Calculated properties

crystal; space group; case; theory; remark; result
Ba3GeO5; P4/ncc; -; HSE06 hybrid DFT; -; magnetic moment 0.0 μ_B/atom
Ni-Pt compound Ni3Pt5; P-3m1; -; r2SCAN meta-GGA; -; "D_calc 17.18 g/cm3; energy relative to competing phases 41 meV/atom; crystal binding energy relative to isolated atoms 5.38 eV atom⁻¹; electronic density of states at the Fermi level N(EF) 0.68 per eV per atom"
Sr2YGa2S6F; P-42_1m; (111)-oriented surface; r2SCAN+rVV10; -; surface formation energy 0.5 J/m^2
GdBi17Sb6Se36; Pm; -; HSE06 hybrid DFT; -; calculated energy band gap 1.2 eV
Ti-Pd-In compound Ti3Pd5In; P4/nmm; -; r2SCAN meta-GGA; -; mean atomic volume 16 A^3/atom
Ru-Be compound Ru3Be; P6_3/mmc; (0001)-oriented surface; r2SCAN meta-GGA; -; work function Φ 5.0 eV
LiSr2BiSe; P4/nmm; -; r2SCAN meta-GGA; -; magnetic moment 0.0 μ_B/atom
tantalum gold nitride (Ta12Au6N5); C2/m; nonmagnetic calculation; r2SCAN meta-GGA; -; calculated energy band gap 0.0 eV
Sc3TiC2; P-3m1; -; r2SCAN meta-GGA; -; "D_calc 3.49 g/cm3; energy relative to competing phases 57 meV/atom; crystal binding energy relative to isolated atoms 5.91 eV atom⁻¹; electronic density of states at the Fermi level N(EF) 0.46 per eV per atom"
Ga4SnSb2Te; I-42m; -; r2SCAN+rVV10; -; "shear modulus G 31 GPa; E 76 GPa"
cesium tantalum niobium antimonide (CsTa28Nb16Sb8); P4/mmm; (001)-oriented surface; r2SCAN meta-GGA; -; surface formation energy 0.1 J/m^2
gadolinium ruthenium silicide (GdRu2Si); Cmcm; -; r2SCAN meta-GGA; -; "current spin polarization P (majority minus minority) 0.00 %; minimum plasma frequency over all directions 2.19 eV; plasma frequency maximized over polarization directions 3.38 eV; bulk resistivity times mean free path, ρ0λ 21.8 10⁻¹⁶ Ω m²; resistivity–mean free path product along the most favorable axis 18.1 10⁻¹⁶ Ω m²; ρ0λ along the worst transport axis 34.0 10⁻¹⁶ Ω m²"
Pd-Cu-Ga compound Pd2CuGa; I4/mmm; -; r2SCAN meta-GGA; -; B0 175 GPa
Hf2W3Ru; R-3m; (02-21) surface; r2SCAN meta-GGA; -; surface formation energy 3.0 J/m^2
cesium gadolinium fluoride (Cs3GdF6); Ia-3; -; r2SCAN+rVV10; the magnetic order is undecided; magnetic moment 0.7 μ_B/atom
lanthanum gadolinium uranium oxide (LaGdUO6); P2_1/m; ion: O, by: vacancy, directions: 1; a search for hops corrected in HSE06 (with a learned potential, which alone relaxed some or all structures); -; O vacancy migration barrier along the lowest-energy path (HSE06) 0.06 eV
lithium iron nitride (Li3FeN2); Ibam; -; HSE06 hybrid DFT; -; calculated energy band gap 3.1 eV
yttrium silver antimonide (YAgSb2); P4/nmm; -; r2SCAN meta-GGA; -; magnetic moment 0.0 μ_B/atom
BaCeTiN3; P21/c; -; r2SCAN meta-GGA; -; "D_calc 5.83 g/cm3; energy relative to competing phases 11 meV/atom; crystal binding energy relative to isolated atoms 5.75 eV atom⁻¹"
Y2PdN; Cmcm; -; DFT-LDA; -; E_f -1.4 eV atom⁻¹
molybdenum iron silicide (Mo20FeSi42); P2; -; r2SCAN meta-GGA; -; D_calc 6.28 g/cm3
tungsten platinum carbide (W2Pt2C); R-3m; -; r2SCAN meta-GGA; -; magnetic moment 0.0 μ_B/atom
gold chromium oxide (AuCrO2); R-3m; (01-12)-oriented surface; the study of adsorption in HSE06+D4 (starting from r2SCAN's structures); -; "ΔE_ads(H2O) at the HSE06-D4 level -1.02 eV; ΔE_ads(NH3) at the HSE06-D4 level -1.38 eV; E_ads(H2O) − E_ads(NH3) (HSE06+D4) 0.36 eV"
Ni5OF8; P-1; -; r2SCAN+U; -; mean atomic volume 11 A^3/atom
potassium tin oxide (K2Sn2O3); Pnma; -; r2SCAN meta-GGA; -; E_f -1.6 eV atom⁻¹
Ga23SbB8N32; P1; -; HSE06 hybrid DFT; -; mean atomic volume 11 A^3/atom
GeSb3Te6; P2_1/m; -; r2SCAN+rVV10; -; magnetic moment 0.0 μ_B/atom
Ca8PtGe15O40; P2; gap: own, wavelength: 589, thickness: 500; r2SCAN with independent particles and r2SCANh's gap; -; "optical absorption coefficient α at 589 nm 0.00 per μm; theoretical maximum solar cell efficiency for a film 500 nm thick 0.0 %; ε∞ (IPA) 3.59; Abbe's number 43.3"
Ta-Pt compound TaPt2; Immm; (110)-oriented surface; r2SCAN meta-GGA; -; surface formation energy 2.0 J/m^2
Ti-Ni-Zn compound TiNi12Zn3; Im-3m; -; r2SCAN meta-GGA; -; "shear modulus G 90 GPa; E 233 GPa"
calcium hafnium nitride (CaHf4N6); Cmcm; -; DFT (PBEsol); -; B0 194 GPa
thallium lead uranium oxide (Tl4PbU3O12); Im-3m; -; r2SCAN meta-GGA; -; "shear modulus G 43 GPa; E 114 GPa"